a collision-limit estimate on PBE0-D3(BJ) gives the gas-phase reaction [Al(OtBu)3]2 → 2 Al(OtBu)3 (remark: not checked against measurements) an upper bound on log10(k∞/s⁻¹) at 200 °C of -9.7, an upper bound on log10(k∞/s⁻¹) at 300 °C of -4.4 and an upper bound on log10(k∞/s⁻¹) at 400 °C of -0.6.

a collision-limit estimate on r²SCAN-D4//PBE0-D3(BJ) predicts that the gas-phase reaction Sr(EtCp)2 → Sr(EtCp) + EtCp (remark: not checked against measurements) has an upper bound on log10(k∞/s⁻¹) at 200 °C of -19.0, an upper bound on log10(k∞/s⁻¹) at 300 °C of -12.1 and an upper bound on log10(k∞/s⁻¹) at 400 °C of -7.3.

a collision-limit estimate on r²SCAN-D4//PBE0-D3(BJ) predicts that the gas-phase reaction [AgMe]2 → 2 AgMe (remark: not checked against measurements) has an upper bound on log10(k∞/s⁻¹) at 200 °C of 6.1, an upper bound on log10(k∞/s⁻¹) at 300 °C of 7.8 and an upper bound on log10(k∞/s⁻¹) at 400 °C of 9.0.

a collision-limit estimate on PBE0-D3(BJ) predicts that the gas-phase reaction NbF4(SH) → NbF4 + SH (remark: not checked against measurements) has an upper bound on log10(k∞/s⁻¹) at 200 °C of -11.8, an upper bound on log10(k∞/s⁻¹) at 300 °C of -6.6 and an upper bound on log10(k∞/s⁻¹) at 400 °C of -3.0.

a collision-limit estimate on ωB97M-V//PBE0-D3(BJ) predicts that the gas-phase reaction B(nPr)3 → B(nPr)2 + nPr (remark: not checked against measurements) has an upper bound on log10(k∞/s⁻¹) at 200 °C of -25.9, an upper bound on log10(k∞/s⁻¹) at 300 °C of -17.8 and an upper bound on log10(k∞/s⁻¹) at 400 °C of -12.1.

a collision-limit estimate on r²SCAN-D4//PBE0-D3(BJ) predicts that the gas-phase reaction Ge(nPr)4 → Ge(nPr)3 + nPr (remark: not checked against measurements) has an upper bound on log10(k∞/s⁻¹) at 200 °C of -11.0, an upper bound on log10(k∞/s⁻¹) at 300 °C of -5.3 and an upper bound on log10(k∞/s⁻¹) at 400 °C of -1.3.

a collision-limit estimate on ωB97M(2)//PBE0-D3(BJ) gives the gas-phase reaction Pb(NMe2) → Pb + NMe2 (remark: not checked against measurements; spin-orbit coupling is treated only roughly) an upper bound on log10(k∞/s⁻¹) at 200 °C of -0.3, an upper bound on log10(k∞/s⁻¹) at 300 °C of 2.5 and an upper bound on log10(k∞/s⁻¹) at 400 °C of 4.5.

a collision-limit estimate on ωB97M-V//PBE0-D3(BJ) predicts that the gas-phase reaction In(CF3)Cl2 → In(CF3)Cl + Cl (remark: not checked against measurements) has an upper bound on log10(k∞/s⁻¹) at 200 °C of -24.2, an upper bound on log10(k∞/s⁻¹) at 300 °C of -17.0 and an upper bound on log10(k∞/s⁻¹) at 400 °C of -12.0.

a collision-limit estimate on ωB97M-V//PBE0-D3(BJ) gives the gas-phase reaction [ZnMeI]2 → 2 ZnMeI (remark: not checked against measurements) an upper bound on log10(k∞/s⁻¹) at 200 °C of 10.1, an upper bound on log10(k∞/s⁻¹) at 300 °C of 11.2 and an upper bound on log10(k∞/s⁻¹) at 400 °C of 11.9.

a collision-limit estimate on PBE0-D3(BJ) predicts that the gas-phase reaction Mo(NtBu)2(OtBu)2 → Mo(NtBu)2(OtBu) + OtBu (remark: not checked against measurements) has an upper bound on log10(k∞/s⁻¹) at 200 °C of -20.6, an upper bound on log10(k∞/s⁻¹) at 300 °C of -13.2 and an upper bound on log10(k∞/s⁻¹) at 400 °C of -7.9.

a collision-limit estimate on PBE0-D3(BJ) predicts that the gas-phase reaction LaCl2(NEt2) → LaCl2 + NEt2 (remark: not checked against measurements) has an upper bound on log10(k∞/s⁻¹) at 200 °C of -20.4, an upper bound on log10(k∞/s⁻¹) at 300 °C of -13.5 and an upper bound on log10(k∞/s⁻¹) at 400 °C of -8.7.

a collision-limit estimate on PBE0-D3(BJ) gives the gas-phase reaction Si(NMe2)3(OtBu) → Si(NMe2)2(OtBu) + NMe2 (remark: not checked against measurements) an upper bound on log10(k∞/s⁻¹) at 200 °C of -22.4, an upper bound on log10(k∞/s⁻¹) at 300 °C of -14.9 and an upper bound on log10(k∞/s⁻¹) at 400 °C of -9.7.

a collision-limit estimate on CCSD(T)//PBE0-D3(BJ) gives the gas-phase reaction In(NEt2) → In + NEt2 (remark: not checked against measurements; spin-orbit coupling is treated only roughly) an upper bound on log10(k∞/s⁻¹) at 200 °C of -10.6, an upper bound on log10(k∞/s⁻¹) at 300 °C of -5.9 and an upper bound on log10(k∞/s⁻¹) at 400 °C of -2.6.

a collision-limit estimate on CCSD(T)//PBE0-D3(BJ) predicts that the gas-phase reaction SnF → Sn + F (remark: not checked against measurements; spin-orbit coupling is treated only roughly) has an upper bound on log10(k∞/s⁻¹) at 200 °C of -36.0, an upper bound on log10(k∞/s⁻¹) at 300 °C of -27.2 and an upper bound on log10(k∞/s⁻¹) at 400 °C of -21.0.

a collision-limit estimate on CCSD(T)//PBE0-D3(BJ) predicts that the gas-phase reaction Si(SiH3)F3 → SiF3 + SiH3 (remark: not checked against measurements) has an upper bound on log10(k∞/s⁻¹) at 200 °C of -19.7, an upper bound on log10(k∞/s⁻¹) at 300 °C of -13.1 and an upper bound on log10(k∞/s⁻¹) at 400 °C of -8.5.

a collision-limit estimate on r²SCAN-D4//PBE0-D3(BJ) predicts that the gas-phase reaction Ir(thd)(CO)2 → Ir(CO)2 + thd (thd: 2,2,6,6-tetramethyl-3,5-heptanedionato) (remark: not checked against measurements; spin-orbit coupling is treated only roughly) has an upper bound on log10(k∞/s⁻¹) at 200 °C of -29.0, an upper bound on log10(k∞/s⁻¹) at 300 °C of -20.2 and an upper bound on log10(k∞/s⁻¹) at 400 °C of -14.1.